[PBEsol] wurtzite GaN co-doped with Li (4.17% of cation sites) and Nb (4.17% of cation sites), cell and ions relaxed to zero stress, one Ga44Li2Nb2N48 SQS cell, single ferroelectric domain (remark: not checked against measurements): elastic constant C11 = 315 GPa, elastic constant C12 = 123 GPa, elastic constant C13 = 93 GPa, elastic constant C33 = 338 GPa, elastic constant C44 = 83 GPa
[RPBE on rescaled rev-vdW-DF2 geometries] substitutional B at the Nb site 3.3 Å below the Si-terminated NbSi2(10-12) surface, B shifts off the site during geometry optimization (remark: the same calculation in rev-vdW-DF2 missed its lab check on pure metals; metastable, as the impurity lies lower away from the site; reference state: metastable, as the impurity lies lower away from the site): segregation energy (from the like site 4.1 Å deep, negative if this site is favored) = -0.93 eV
[r2SCAN+rVV10] Sr2TiO4 in the Ruddlesden-Popper structure, pseudomorphic (001) layer on LaNiO3, I4/mmm symmetry (remark: not checked against measurements): calculated band gap = 2.5 eV
[r2SCAN] Nb (space group Im-3m), free-standing 0.5 nm thick (100) film, 3 atomic layers: relaxed interlayer spacing (layers 1 and 2 from the top) = 1.441 Å, relaxed interlayer spacing (layers 2 and 3 from the top) = 1.441 Å
[r2SCAN ΔSCF] amorphous HfO2 film with TaN(001) top and bottom electrodes and 4.8 × 10¹⁴ cm⁻² of extra oxygen, Ta atom (bonded to 2 O at 2.01 to 2.05 Å and 5 N at 2.22 to 2.26 Å; in the electrode's outer plane) in a stack (remark: atoms' shifts narrowly missed their lab check; one small model of the interface; the stack has a lower, rebuilt form): difference of the Ta 4f binding energy from that of gaseous TaF5 (the solid's counted from the Fermi level, and the gas's from the vacuum level) = -10.61 eV, core-level Ta 4f binding-energy shift (relative to the mean line inside the electrode) = 1.25 eV
[r2SCAN+rVV10] wurtzite GaN, (0001) film at +3% biaxial strain, uniform polarization reversal through the layered hexagonal structure (remark: this method missed its lab check; real films switch at far lower fields): intrinsic coercive field from the path's steepest slope (forward) = 34.8 MV/cm, intrinsic coercive field from the path's steepest slope (backward) = 34.8 MV/cm
[HSE06+D3(BJ)//r2SCAN+rVV10] one Rh atom adsorbed on Si(111) with each topmost Si atom capped by a single Cl (remark: the same calculation in r2SCAN+rVV10 missed its lab check on metal adatoms; the adatom is metastable, as it's lower once it enters or rearranges the surface; it lies within the top layers, so is no ordinary adatom; may depend on the cell and k-mesh): adsorption energy from the free atom (negative if bound) = -4.257 eV
[optB88-vdW//rev-vdW-DF2] CH3CH2CH on δ-Ni2Si(100), Ni-terminated, in the b < a < c axis setting (remark: the same calculation in rev-vdW-DF2 missed its lab check): formation energy (against CH4(g) and H2(g)) = 1.99 eV
[HISS] an O vacancy near the interface of SiO2 on Si(001), 1.3 Å into the amorphous SiO2 from interface 1, total charge +1, reaction: Si-H-Si → Si-Si + H on a nearby anion (remark: one path at one site in one model; the products have a lower arrangement; not checked against measurements): reverse barrier = 1.66 eV, reaction energy (final less initial state) = 0.85 eV
[one-shot HSE06 on r2SCAN+rVV10 orbitals and geometries] freestanding (111)-oriented ZrO2 thin film 8 cation layers thick, cut from the ferroelectric orthorhombic Pca2_1 phase, polar axis [001], positive face: F⁻ added, negative face: O → F, 1 each per 46 Å² (remark: not checked against measurements): surface energy (mean of both faces, relative to the crystal and free HF and H2O at 0 K) = 0.7 J/m2, energy relative to the bulk monoclinic (P21/c) phase and free HF and H2O at 0 K = 193.8 meV per cation, energy of the crystal that it was cut from relative to the bulk monoclinic (P21/c) phase = 62.4 meV per cation, energy change from the bare film (per pair of charges put on the faces, taking up HF and giving off H2O, negative if favorable) = -3.337 eV, change in ionisation energy from the bare film (from the bulk band edge, mean of both faces) = -0.15 eV
[optB88-vdW//rev-vdW-DF2] MoO2(CH3)F adsorbed on Mo(110) (remark: the same calculation in rev-vdW-DF2 missed its lab check): formation energy (against Mo(s), CH4(g), HF(g), H2O(g) and H2(g)) = -3.36 eV
[HSE06] a regular Hf-O bond near the interface of amorphous HfO2 on amorphous In2O3, 2.0 Å into the amorphous HfO2 from interface 1, total charge 0, reaction: Hf-O + H2 → Hf-H + H-O (remark: one path at one site in one model; an end point may not be fully relaxed; the path dips below its end; the products have a lower arrangement; not checked against measurements): reaction energy (final less initial state) = 0.69 eV
[PBE0-D3(BJ)//ωB97X-D3(BJ)] gas-phase dissociative electron attachment e⁻ + AlMe2(SiCl3) → AlMe2⁻ + SiCl3 (remark: not checked against measurements): thermochemical threshold energy at 0 K = 2.30 eV
[PBE0-D3(BJ)] gaseous [BMe2I]2: dipole moment = 0.22 D, HOMO energy = -7.47 eV, calculated HOMO-LUMO gap = 6.15 eV, zero-point energy = 412.6 kJ/mol, standard entropy at 298 K = 471 J/(mol K), harmonic wavenumber of the strongest infrared band = 990 cm-1
[r2SCAN ΔSCF] hafnon (HfSiO4), silicon-on-hafnium antisite, charge -2, atom: O with 2 Si at 1.63 to 1.91 Å and 1 Hf at 2.22 Å, 1.9 Å from the defect (remark: such values missed their lab check): core-level O 1s binding-energy shift (relative to the perfect crystal) = -0.56 eV, initial-state part of the O 1s shift (relative to the perfect crystal) = -0.43 eV, final-state (screening) part of the O 1s shift (relative to the perfect crystal) = -0.13 eV
[PBE0-D3(BJ)//ωB97X-D3(BJ)] gas-phase negative ion formation via e⁻ + AsO2H → As(O)H + O⁻ (remark: not checked against measurements): thermochemical threshold energy at 0 K = 2.18 eV